InAlSe2 (space group I4/mcm), Cl substituting for Se, 1 in 16 / TM / near-Fermi-level density of states (DOS, window half-width ≈ 0.4 eV) 0.050 states/eV per atom
TaRuAu (space group I4mm), (110) face, film 9.3 angstroms in thickness / HSE / calculated energy gap 0.00 eV
Rh2In3 (space group P-3m1), (0001) face, film 16.4 angstroms in thickness / GGA-PBEsol / surface energy γ 1.05 J m-2
Ta2Mo5 (space group R-3m), (10-11) surface, 7.6 Å film / GGA-PBEsol / near-Fermi-level density of states (DOS, window half-width ≈ 0.2 eV) 0.952 states/eV per atom